Q: What does DFT-HSE06 give for the (100) surface of Zr2PdAl2 [P4/mbm] (19.4 Å film)?
A: The E$_{vac}$ − E$_F$ is 3.44 eV.

Task: estimate the r2SCAN+SOC result for tetragonal LaTiAlGe$_2$(100) [I-4m2, tetragonal] (t$_{film}$ = 6.1 Å).
Answer: E$_{vac}$ − E$_F$ 3.97 eV

Task: estimate the HISS result for tetragonal MnFe$_7$(100) [I4/mmm, tetragonal] (t$_{film}$ = 7.9 Å) (remark: doubtful).
Answer: E$_{vac}$ − E$_F$ 4.69 eV

Q: What does OFR2 give for tetragonal NiAu$_2$Zn$_3$(101) [P4/mmm, tetragonal] (t$_{film}$ = 8.6 Å)?
A: The E$_{vac}$ − E$_F$ is 4.32 eV.

Task: estimate the DFT-HSE06 result for a (110) surface slab of NiAlP (ca. 12 Å thick, in the ordered crystal's own setting, outermost Al sites occupied by Ga).
Answer: E$_{vac}$ − E$_F$ 4.51 eV

Task: estimate the vdW-DF-cx result for the (11-20) surface of La2Zr3Zn2 [R3m] (7.6 Å film).
Answer: E$_{vac}$ − E$_F$ 2.56 eV

Q: What does vdW-DF-cx give for tetragonal Y$_4$Au$_3$Zn(110) [P4/mmm, tetragonal] (t$_{film}$ = 10.1 Å)?
A: The E$_{vac}$ − E$_F$ is 2.84 eV.

Q: What does WC give for orthorhombic Ni$_2$AgSn(100) [Ama2, orthorhombic] (t$_{film}$ = 8.8 Å)?
A: The E$_{vac}$ − E$_F$ is 4.56 eV.

Task: estimate the DFT-r2SCAN result for the (100) surface of ZrInTe [I4/mmm] (4.0 Å film).
Answer: E$_{vac}$ − E$_F$ 4.24 eV

Q: What does MS-PBEl give for orthorhombic ZrNiGe(001) [Pnma, orthorhombic] (t$_{film}$ = 14.6 Å)?
A: The E$_{vac}$ − E$_F$ is 3.29 eV.

Task: estimate the r2SCAN+rVV10 result for rhombohedral BaRh$_2$Sb(10-10) [R-3m, rhombohedral] (t$_{film}$ = 3.9 Å).
Answer: E$_{vac}$ − E$_F$ 2.89 eV

Q: What does r2SCAN+SOC give for tetragonal Ti$_2$Nb(001) [I4/mmm, tetragonal] (t$_{film}$ = 17.5 Å)?
A: The E$_{vac}$ − E$_F$ is 3.34 eV.

Task: estimate the DFT-r2SCAN result for rhombohedral Ti$_2$Ir$_3$Sn$_2$(11-20) [R3m, rhombohedral] (t$_{film}$ = 6.6 Å).
Answer: E$_{vac}$ − E$_F$ 4.34 eV

Q: What does DFT-PBEsol give for the (11-20) surface of Ta2CN [P-6m2] (6.0 Å film)?
A: The E$_{vac}$ − E$_F$ is 4.45 eV.

Q: What does DFT-HSE06 give for tetragonal V$_8$Ni(100) [I4/mmm, tetragonal] (t$_{film}$ = 8.7 Å) (remark: doubtful: the cells may be in different spin or electronic states, so their differences needn't come from the stated change)?
A: The E$_{vac}$ − E$_F$ is 3.72 eV.

Q: What does WC give for tetragonal Ba$_2$ScO$_4$(100) [I4/mmm, tetragonal] (t$_{film}$ = 8.3 Å)?
A: The E$_{vac}$ − E$_F$ is 4.01 eV.

Task: estimate the SOGGA result for tetragonal Pd$_3$Sn(100) [I4/mmm, tetragonal] (t$_{film}$ = 6.1 Å).
Answer: E$_{vac}$ − E$_F$ 4.65 eV

Q: What does DFT-PBEsol give for tetragonal SrInN(100) [P4/nmm, tetragonal] (t$_{film}$ = 7.7 Å)?
A: The E$_{vac}$ − E$_F$ is 3.03 eV.

Q: What does DFT-PBEsol give for tetragonal Co$_2$PdNi$_2$(110) [I4/mmm, tetragonal] (t$_{film}$ = 7.2 Å)?
A: The E$_{vac}$ − E$_F$ is 4.90 eV.

Q: What does DFT-PBEsol give for rhombohedral V$_6$Mo(11-20) [R-3, rhombohedral] (t$_{film}$ = 5.6 Å)?
A: The E$_{vac}$ − E$_F$ is 4.24 eV.

Task: estimate the vdW-DF3-opt2 result for a (11-20) surface slab of Zr$_3$C (roughly 8 angstroms thick).
Answer: E$_{vac}$ − E$_F$ 3.43 eV

Task: estimate the rMS-RPBEl result for tetragonal VRu$_3$Si$_2$(110) [P4/mmm, tetragonal] (t$_{film}$ = 8.2 Å) (remark: doubtful).
Answer: E$_{vac}$ − E$_F$ 4.55 eV

Q: What does DFT-PBEsol give for orthorhombic SrNi$_5$P$_2$(100) [Immm, orthorhombic] (t$_{film}$ = 9.1 Å)?
A: The E$_{vac}$ − E$_F$ is 3.83 eV.

Q: What does DFT-PBEsol give for monoclinic Ca$_3$Zn$_2$As$_4$(010) [C2/m, monoclinic] (t$_{film}$ = 8.2 Å)?
A: The E$_{vac}$ − E$_F$ is 3.69 eV.